Computed values

aqueous oxidation of the Si-Sb bond of SiH2(OH)-SbH2 (a cluster model of antimony-doped silicon) by H2O2 with F⁻, 3 further explicit waters, etchant at 1 mol/L, its parts already together, an alternative to the lowest path found, multistep oxidation / ωB97M-V/SMD//B3LYP-D4 (remark: this method missed its lab check; a structure keeps a stray imaginary mode) / Gibbs free energy of activation ΔG‡ at 25 °C for the greatest climb from the reactants or any previously reached minimum 78.1 kJ/mol
uncovered GaAs(110), band of the antisymmetric C-H stretch of CH3 bonded to Si (6 modes per cell) at the reacting site after the step SiMe3(NMe2) → SiMe3* + NMe2*, 1.4 nm² cell / DFT (PBEsol) (remark: the product may have lower forms) / mean bond length ⟨r⟩ of the stretching bonds 1.104 angstrom
4H-SiC [P63mc], Si on C's site next to Si on C's site, in its lowest form at each charge / DFT (r2SCAN) (remark: not checked against measurements) / charge-state +2 relaxation volume, Fermi level pinned to the valence band edge 27.4 Å³ / relaxation volume of the defect with charge +2, electron chemical potential at the CBM 28.1 Å³ / rate of change of the formation energy with equibiaxial tensile strain in (001), charge +2, Fermi level at the top of the valence band -619 meV/% / minimum ∂E_form/∂ε over orientations, uniaxial tension along [100] with lateral relaxation, charge state +2, Fermi level at E_v -353 meV/% / max. dE_f/dε over orientations (uniaxial stress ∥ [100], tensile ε > 0, q = +2, E_F = E_VBM) -37 meV/%
surface-bound P atom on the Si-terminated Mo₃Si(110) slab, 1.5 P atoms/nm², most stable site / BEEF-vdW on rescaled rev-vdW-DF2 geometries (remark: the same calculation in rev-vdW-DF2 missed its lab check on pure metals) / binding energy of P to the surface with respect to gaseous PH₃ minus 3/2 H₂ (negative when exothermic) -1.22 eV
zinc-blende Si₀.₅Ge₀.₅, silicon-site cadmium, an ordered alloy, charge 0, spin 1, about C3v symmetry, nucleus: Ge with 4 Si at 2.40 to 2.41 Å, 3.81 Å from the atom with the most spin, mean of 6 alike / DD-PBE0 on HSE06 geometries (remark: the ground state is unsure; probably depends on the cell's size) / site spin magnetisation (Voronoi-cell integration) 0.031 electrons
a-Ga-Zn-O (cation ratio Ga:Zn = 1:5), Zn atom (bonded to 4 O; 3.75 Å from the defect) at interstitial H (charge -1; as a hydroxyl; nearest metals Zn at 2.3 Å, Zn at 2.3 Å, Ga at 2.4 Å, Zn at 2.4 Å and Zn at 2.6 Å) / DFT (r2SCAN) (remark: such values missed their lab check; a learned potential made the glass; it may ionize in a larger cell; metals trap two of the electrons, and in HSE06 such forms are almost never as stable as charge +1; the sign means little, as η is near 1) / ⁶⁷Zn quadrupolar coupling constant C_Q 28.8 MHz / asymmetry η_Q of the quadrupole coupling tensor 0.98
Al₇BN₈ [Cm, no. 8], aluminum-site sodium, an ordered alloy, on the 4b site with 4 N neighbours at a mean 1.90 Å / hybrid DFT (HSE06) (remark: this charge state isn't settled) / nearest-neighbour Na–N distance, charge state +2 2.15 angstrom / distance of the Na atom from the lattice site, charge +2 0.96 angstrom / nearest-neighbour Na–N distance, charge state +1 2.12 angstrom / distance of the Na atom from the lattice site, charge +1 0.80 angstrom / nearest-neighbour Na–N distance, charge state -1 2.17 angstrom / distance of the Na atom from the lattice site, charge -1 0.10 angstrom
α-Al₂O₃ [R3̄c, no. 167], aluminum-site arsenic, net spin 1 μB at charge -3 and 0 μB at charge -4, in a metastable form at charge -4 / HISS + one-dimensional multiphonon theory with HSE06 coupling (remark: one charge is never the lowest (negative U); an unsure charge correction; the repulsion is overstated; depends on where the coupling is taken; such values missed their lab check badly, and real capture can be far faster) / σ_n(T = 300 K) for direct multiphonon capture of an electron at a defect of charge -3 2.5e-22 cm²
gas-phase protolysis Co(EtCp)2 + HCOOH → Co(EtCp)(HCOO) + EtCpH, EtCpH: 1-ethylcyclopentadiene / PW6B95-D3(BJ)//ωB97X-D3(BJ) (remark: the same calculation in ωB97M-V missed its lab check on transition metals' reaction enthalpies; a ground state's spin is unsure) / ΔH_rxn at 298 K 28.8 kJ/mol
rutile TiO₂ [P4₂/mnm, no. 136], titanium-site manganese, charge 0, spin 3/2, about D2h symmetry, nucleus: Ti with 6 O at 1.93 to 1.99 Å, 2.93 Å from the atom with the most spin, mean of 2 alike / DD-PBE0 on HSE06 geometries / site spin magnetisation (Voronoi-cell integration) 0.006 electrons
GaSb, gallium-site barium / r2SCAN+rVV10 / net atomic charge of Ba from Bader analysis, defect charge state +1 1.23 e / net atomic charge of Ba from Bader analysis, defect charge state 0 1.23 e / net atomic charge of Ba from Bader analysis, defect charge state -1 1.22 e
a-Ga-Zn-O (cation ratio Ga:Zn = 2:1), Zn atom (bonded to 4 O; 3.11 Å from the defect) at interstitial H (charge -1; as H on metal; nearest metals Ga at 1.6 Å, Zn at 2.5 Å, Zn at 3.0 Å, Zn at 3.1 Å and Zn at 3.2 Å) / LAK on r2SCAN geometries (remark: such values missed their lab check; a learned potential made the glass; usually not the lowest form at this charge; the sign means little, as η is near 1) / ⁶⁷Zn quadrupolar coupling constant C_Q -19.0 MHz
CdTe (F-43m) with Al replacing 3.12% of the Cd atoms (4.5×10²⁰ cm⁻³), periodic array of neutral dopants, at the undoped r2SCAN+rVV10 lattice, no spin-orbit coupling / DFT (r2SCAN) (remark: the same calculation in HSE06 missed its lab check; the sampled k-points may miss some valleys) / absorption-edge blueshift for the pristine host with as many added electrons and a uniform compensating background 1.101 eV / electron optical mass in the jellium-doped pure host at equal carrier density 0.360 mₑ / unscreened plasma frequency of the undoped host with the same number of electrons in a jellium background 1.32 eV
gas-phase protolysis Hf(N(CH3)2)3Cp + HI → Hf(N(CH3)2)3I + CpH / ωB97X-D3(BJ) / activation entropy at 298 K and 1 bar relative to the separated reactants on the singlet surface -156.0 J/(mol K) / ΔZPVE from the separated reactants to the singlet TS 15.2 kJ/mol
gaseous Ni(PMe3), name: (trimethylphosphine)nickel / binary-encounter-Bethe (BEB) theory on G0W0 levels//ωB97X-D3(BJ) (remark: not checked against measurements; a ground state's spin is unsure) / total ionization cross section at an incident electron energy of 8 eV 1.26 Å² / total ionization cross section at an incident electron energy of 10 eV 2.26 Å² / total ionization cross section at an incident electron energy of 12 eV 3.33 Å² / total ionization cross section at an incident electron energy of 15 eV 5.38 Å² / total ionization cross section at an incident electron energy of 20 eV 9.54 Å² / total ionization cross section at an incident electron energy of 30 eV 15.3 Å²
beta-Ga₂O₃ [C2/m, no. 12], gallium-site iron paired with interstitial hydrogen, on the Ga site with 6 O neighbours at a mean 2.00 Å, net spin 4 μB at charge +2 and 5 μB at charge +1 / r2SCAN + one-dimensional multiphonon theory with HSE06 coupling (remark: the pair isn't bound at some charges; other routes probably dominate; such values missed their lab check badly, and real capture can be far faster) / σ_n(T = 300 K) for direct multiphonon capture of an electron at a defect of charge +2 5.3e-24 cm²
pristine Al(111), band of the Hf-N stretch of N bonded to two C and Hf (mixed with the rock of CH3 bonded to N; 2 modes per cell) at the reacting site after the step Hf(NMe2)4 → Hf(NMe2)3* + NMe2*, 1.1 nm² cell / r2SCAN+rVV10 (remark: not checked against measurements; the product may have lower forms) / integrated IR absorption intensity per cell, polarised along the surface normal 6.3 km/mol
Mo(PF₃)₆ on Si-terminated tetragonal MoSi₂(112) with 1.2 N(CH₃)₂ nm⁻² preadsorbed, 1.65 nm² cell / optB88-vdW//rev-vdW-DF2 (remark: the same calculation in rev-vdW-DF2 missed its lab check on clean surfaces) / adsorption energy (negative values indicate binding) -0.89 eV / weakening of adsorption relative to the clean surface (positive if weaker) -0.15 eV
wurtzite-type ZnO containing 2.08 at.% substitutional sulfur on an anion basis, stress-free, Zn48O47S cell, uniform polarization reversal through the layered hexagonal structure / r2SCAN+rVV10 (remark: not checked against measurements) / polarization reversal barrier 116.3 meV per formula unit / energy difference between the reversed and initial states at fixed dopant positions 0.0 meV per formula unit / switched charge density along c divided by two (P_s) 84.9 μC/cm2
pristine Mo(110), band of the symmetric C-H stretch of CH3 bonded to C (2 modes per cell) at the reacting site after the step SiH3(NiPr2) → SiH3* + NiPr2*, 1.1 nm² cell / rev-vdW-DF2 (remark: such values missed their lab check in r2SCAN+rVV10; the product may have lower forms) / intensity-weighted average harmonic wavenumber 2939 cm^-1
amorphous In-Ga-Zn oxide (In:Ga:Zn = 3:1:2), Ga atom (bonded to 4 O; 3.88 Å from the defect) at an O vacancy with one H 3.6 Å away (charge -1; as H on metal; the missing O was bonded to 3 In and 1 Ga; the metals nearest to the vacant site are Zn at 1.5 Å, Ga at 1.6 Å, In at 2.5 Å, Zn at 2.8 Å and Zn at 3.5 Å) / HSE06 on r2SCAN geometries (remark: such values missed their lab check; a learned potential made the glass; it may ionize in a larger cell; metals trap two of the electrons, and in HSE06 such forms are almost never as stable as charge +1) / gallium-71 quadrupolar coupling C_Q 12.5 MHz
(Ge2O)≡B in place of (Ge2O)≡Ge• near the GeO₂/Ge(001) interface, 0.8 Å into the Ge from interface 1 / HISS (remark: one site in one model; not checked against measurements) / passivation reaction energy (negative if exothermic) exchanging atoms with α-rhombohedral B and Ge (Fermi level at mid-gap of Ge) -0.81 eV
polar Pca2₁ phase of Hf₀.₅Zr₀.₅O₂ with 3.12 cat.% Al and H on 1.56% of anion sites, stress-free, one quasi-random Zr16Hf15AlO63H cell, single domain, axis 1 the long one and 3 along the polarization as counted from fluorite / DFT (r2SCAN) (remark: not checked against measurements) / elastic stiffness coefficient c44 (Voigt notation) 90 GPa / elastic stiffness coefficient c55 (Voigt notation) 83 GPa / elastic stiffness coefficient c66 (Voigt notation) 124 GPa
Co(CH3CH(CH3)NC(CH2)NCH(CH3)CH3)(iPr-amd) adsorbed on Co/Si-terminated CoSi2(110), iPr-amd: N,N'-diisopropylacetamidinate / rev-vdW-DF2 / net Bader charge of the adsorbate -0.91 e / change in work function due to adsorption of one adsorbate per 1.62 nm² -1.21 eV / highest-frequency harmonic mode of the adsorbate 3062 cm^-1
amorphous In-Ga-Zn-O (In:Ga:Zn = 5:1:3), In atom (bonded to 5 O; 3.87 Å from the defect) at interstitial H (charge -1; as H on metal; nearest metals Zn at 1.7 Å, In at 1.9 Å, Zn at 2.5 Å, Ga at 2.9 Å and In at 3.2 Å) / DFT (r2SCAN) (remark: not checked against measurements; a learned potential made the glass; usually not the lowest form at this charge; without the cell's charged background, about 0.2 eV higher per unit of positive charge; with the core hole its sign may differ) / In 1s XPS binding energy shift (initial-state approximation) referenced to the mean of all In sites in the defect-free film 0.21 eV / initial-state ΔBE(In 1s) vs. the same atom without the defect -0.12 eV
BN [F4̄3m, no. 216], boron-site silicon paired with interstitial hydrogen, charge +1, spin 1/2, about C3v symmetry, nucleus: Si with 1 H at 1.63 Å and 4 N at 1.70 Å, part of the defect, 1.63 Å from the atom with the most spin / DD-PBE0 on HSE06 geometries (remark: this charge is never the stable one) / site spin magnetisation (Voronoi-cell integration) 0.033 electrons
IrO2 [P42/mnm], Zn migration by the interstitial mechanism / DFT (r2SCAN) (remark: not checked against measurements; a structure wasn't relaxed in its final electronic state) / migration energy along [001] 0.16 eV / barrier to long-range 3D migration 2.36 eV / highest saddle-point energy along the Zn diffusion path relative to bulk Zn 1.97 eV
amorphous In-Ga-Zn-O (In:Ga:Zn = 10:1:1), O atom (bonded to 2 In and 1 Zn; to 3 In and 1 Zn without the defect; 3.50 Å from the defect) at an O vacancy (charge +2; the missing O was bonded to 2 In and 2 Zn; nearest metals Zn at 2.2 Å, In at 2.3 Å, In at 2.5 Å, Zn at 2.5 Å and In at 3.4 Å) / DFT (r2SCAN) (remark: not checked against measurements; a learned potential made the glass; without the cell's charged background, about 0.2 eV higher per unit of positive charge; with the core hole its sign may differ) / O 1s XPS binding energy shift (initial-state approximation) referenced to the mean of all O sites in the defect-free film -0.27 eV / initial-state ΔBE(O 1s) vs. the same atom without the defect -0.34 eV
Sb/Rh(111) (single adatom, B step, triangular microfacet) / r2SCAN+rVV10 (remark: not checked against measurements; the slab's magnetism may be an artefact) / adsorption energy at the base of the step, with respect to an isolated atom (negative means binding) -5.546 eV
O vacancy near the interface between amorphous SiO₂ and monolayer MoS₂, SiO₂ on top, 4.5 Å into the amorphous SiO2 from interface 1, total charge 0, reaction: Si-Si + H2 → Si-H + H-Si / HISS (remark: one path at one site in one model; may include a change elsewhere in the stack; not checked against measurements) / ΔE_IS vs. neutral site + H₂(g) -0.02 eV / energy of the transition state with respect to the neutral site plus free H₂ 2.85 eV / final-state energy on the reaction path, measured from the unreacted neutral site and isolated H₂ -0.28 eV
gaseous RhCl4, name: rhodium tetrachloride / G0W0@ωB97X-D3(BJ)//ωB97X-D3(BJ) (remark: not checked against measurements) / ionisation energy of occupied level 1, counted from the highest, degenerate levels grouped 10.5 eV / ionisation energy of occupied level 2, counted from the highest, degenerate levels grouped 10.8 eV / ionisation energy of occupied level 3, counted from the highest, degenerate levels grouped 11.0 eV / ionisation energy of occupied level 4, counted from the highest, degenerate levels grouped 11.7 eV / ionisation energy of occupied level 5, counted from the highest, degenerate levels grouped 11.9 eV / ionisation energy of occupied level 6, counted from the highest, degenerate levels grouped 12.4 eV
bixbyite In2O3 [Ia-3], C on O's site next to interstitial H, charge 0, spin 1/2, about C1 symmetry, nucleus: In with 5 O at 2.12 to 2.22 Å, 1 H at 2.21 Å and 1 C at 2.48 Å, 2.48 Å from the atom with the most spin / hybrid DFT (HSE06) (remark: this charge is never the stable one; the isotropic part lacks core polarization) / ¹¹⁵In hyperfine A-tensor eigenvalue with the smallest absolute value 9.15 MHz / intermediate-magnitude principal value of the ¹¹⁵In hyperfine tensor 12.3 MHz / ¹¹⁵In hyperfine A-tensor eigenvalue with the largest absolute value 80.8 MHz